First-principles data

[DSH] potassium silver gold telluride (K2AgAuTe2) [C2/m]: calculated smallest direct gap = 3.504 eV